Computed values

When Si5CGe4 (I-4m2) (+3.6% shear deformation between [110] and [001]) is calculated with DFT-PBEsol (remark: without LO-TO splitting), the top zone-centre optical mode is 518 cm⁻¹.
We ran DFT-PBEsol on Ta2Ti2GeSi (P4mm) (+0.75% shear strain between [110] and [001]) (remark: without LO-TO splitting) and found that its top zone-centre optical mode is 419 cm⁻¹.
When BeCdSnSiP4 (I-4) is calculated with DFT-PBEsol (remark: without LO-TO splitting), the top zone-centre optical mode is 513 cm⁻¹.
When ZrRh2Ag (P4/mmm) is calculated with DFT-r2SCAN (remark: without LO-TO splitting), the top zone-centre optical mode is 210 cm⁻¹.
We ran MACE-MPA-0 (machine-learned potential) on MnFeNiGa (F-43m) (pressure: 10 GPa) (remark: without LO-TO splitting) and found that its top zone-centre optical mode is 260 cm⁻¹.
When V2MoRu (Fm-3m) is calculated with optB86b-vdW (remark: without LO-TO splitting), the top zone-centre optical mode is 249 cm⁻¹.
We ran DFT-PBEsol on RbNa2TaSe4 (I-42m) (pressure: 8 GPa) (remark: without LO-TO splitting) and found that its top zone-centre optical mode is 294 cm⁻¹.
We ran DFT-PBEsol on AgAlTe2 (R-3m) (remark: without LO-TO splitting) and found that its top zone-centre optical mode is 309 cm⁻¹.
We ran HISS on Mg2Hf2Pd (I4/mmm) (remark: without LO-TO splitting) and found that its top zone-centre optical mode is 250 cm⁻¹.
When InAl5As3P3 (P3m1) (-2% biaxial strain parallel to (0001)) is calculated with DFT-r2SCAN (remark: without LO-TO splitting), the top zone-centre optical mode is 473 cm⁻¹.
We ran DFT-PBEsol on GaAl2As3 (P31m) (remark: without LO-TO splitting) and found that its top zone-centre optical mode is 354 cm⁻¹.
We ran DFT-PBEsol on Ba3SrAu2O4Br2 (Cm) (at the lattice parameters of Ba3SrAu2O4I2) (remark: without LO-TO splitting) and found that its top zone-centre optical mode is 572 cm⁻¹.
When Si3CSn2 (Imm2) is calculated with PET-OMAD-S (machine-learned potential) (remark: without LO-TO splitting), the top zone-centre optical mode is 536 cm⁻¹.
When Ga2Se2Te (I41md) (-4.5% biaxial strain parallel to (110)) is calculated with DFT-r2SCAN (remark: without LO-TO splitting), the top zone-centre optical mode is 292 cm⁻¹.
We ran DFT-PBEsol on BiSbS3 (P21/m) (remark: without LO-TO splitting) and found that its top zone-centre optical mode is 306 cm⁻¹.
We ran MACE-MPA-0 (machine-learned potential) on Ni2CuIn (P4/mmm) (remark: without LO-TO splitting) and found that its top zone-centre optical mode is 223 cm⁻¹.
When Mn5Pb (Cmmm) is calculated with PET-OMat-S (machine-learned potential) (remark: without LO-TO splitting), the top zone-centre optical mode is 252 cm⁻¹.
When In3Ga5Se5S3 (P3m1) (at 4 GPa) is calculated with PET-MAD-S 1.6+D3(BJ) (machine-learned potential) (remark: without LO-TO splitting), the top zone-centre optical mode is 341 cm⁻¹.
We ran DFT-HSE06 on Mg2TiCd (P4/mmm) (remark: not the ground state; without LO-TO splitting) and found that its top zone-centre optical mode is 270 cm⁻¹.
When Ta5Cr (C2/m) (ε_[001] = -1%, uniaxial) is calculated with DFT-r2SCAN (remark: without LO-TO splitting), the top zone-centre optical mode is 241 cm⁻¹.
We ran PET-OMAD-S (machine-learned potential) on ScCu4Ga (Cmmm) (remark: without LO-TO splitting) and found that its top zone-centre optical mode is 321 cm⁻¹.
When Fe2Pd2Al (R-3m) is calculated with DFT-PBEsol (remark: without LO-TO splitting), the top zone-centre optical mode is 314 cm⁻¹.
We ran PET-OMat-S (machine-learned potential) on L10 AuCu (P4/mmm) (remark: without LO-TO splitting) and found that its top zone-centre optical mode is 188 cm⁻¹.
We ran DFT-HSE06 on Ba2ZrTiN4 (P4mm) (+2.4% biaxial strain parallel to (001)) (remark: without LO-TO splitting) and found that its top zone-centre optical mode is 824 cm⁻¹.